Computed values

## tetragonal scheelite bismuth vanadium tetraoxide, Ni at the Bi position, 1 out of 4
r2SCAN+rVV10 results
substitutional energy: 3.42 eV

## Zr$_5$AlC$_2$ (P-6m2, no. 187), Pb at the Al position, 1 out of 4
BEEF-vdW results
substitutional energy: -0.12 eV

## Ta$_5$Ga$_2$C$_3$ (R-3m, no. 166), Li at the Ga position, 1 out of 8
r2SCAN meta-GGA results
remark: doubtful
substitutional energy: 1.27 eV

## AgS$_2$ (Cc, no. 9), Te at the S position (site 4 of 4), 1 out of 24
DFT-LDA results
remark: doubtful: it includes the strain energy of another functional's geometry
substitutional energy: 0.63 eV

## V (Im-3m), Zn substituting for V, 1 in 32
DFT (PBEsol) results
substitutional energy: 0.07 eV

## Ti (C2/m), Sc substituting for Ti (site 1 of 2), 1 in 36
optB88-vdW results
remark: doubtful: it includes the strain energy of another functional's geometry
substitutional energy: 0.31 eV

## AuPt2Te3 (P-3m1, #164), S replacing Te, 1 in 18
r2SCAN meta-GGA results
substitutional energy: -0.11 eV

## Zr$_2$Ti$_3$Ir (R-3m, no. 166), Ta at the Zr position, 1 out of 8
HSE06 hybrid DFT results
substitutional energy: 0.19 eV

## Pb2Sn4SSe5 (P1), Cl substituting for Se (site 3 of 5), 1 in 10
PET-OMAD-S (machine-learned potential) results
substitutional energy: -0.40 eV

## ordered Rb$_{0.5}$K$_{0.5}$CaSb (P4mm, no. 99), Sr at the Rb position, 1 out of 4
HSE06 hybrid DFT results
remark: doubtful: it includes the strain energy of another functional's geometry
substitutional energy: 0.55 eV

## AgNCO (P21/m), Se substituting for C, 1 in 8
r2SCAN meta-GGA results
remark: doubtful: it includes the strain energy of another functional's geometry
substitutional energy: 2.75 eV

## GeSi$_6$C (Amm2, no. 38), P at the Si position (next to 1 C), 1 out of 24
HSE06 hybrid DFT results
remark: doubtful: it includes the strain energy of another functional's geometry
substitutional energy: 0.33 eV

## SrBiNO5 (P1), Sb substituting for Bi, 1 in 4
r2SCAN+D3(BJ)-ATM results
substitutional energy: -0.40 eV

## Ba$_2$Au (P-3m1, no. 164), Ag at the Au position, 1 out of 9
DFT (PBEsol) results
substitutional energy: 1.17 eV

## L12 VCo$_3$, Ru at the vanadium position, 1 out of 8
rMS-RPBEl results
substitutional energy: 2.08 eV

## δ-hafnium(III) nitride, Au at the Hf position, 1 out of 27
optPBE-vdW results
substitutional energy: 5.93 eV